DFT results

- a-SiO<sub>2</sub> with 4.1 F/nm², (cyclopentadienyl)tris(dimethylamido)hafnium adsorbed, 1.45 nm² of surface per supercell: r2SCAN+rVV10 (remark: one patch of a glass that a learned potential made; the slab has a lower form) shortest distance from the molecule's N to the surface's Si 1.94 angstrom, shortest distance from the molecule's Hf to the surface's F 2.26 angstrom, adsorption-induced elongation of the molecule's longest-stretched Hf-N bond 15 %, net molecular charge in the adsorbed state (Bader partitioning) 0.11 e